Calculated properties

* zinc-blende GeSi, $\mathrm{F_{i}}$, modeled as ordered, q = +1 defects at 1E20/cm³, no phonon scattering by electrons or holes: r2SCAN + T-matrix and Boltzmann transport (remark: this method missed its lab check on dopants that give free carriers; the real, disordered material conducts heat much less well; rough, as an atom is too loosely held to be harmonic; its structure depends on the supercell's size) 200 K lattice thermal conductivity 79.7 W/mK, 400 K lattice thermal conductivity 50.6 W/mK, 600 K lattice thermal conductivity 37.9 W/mK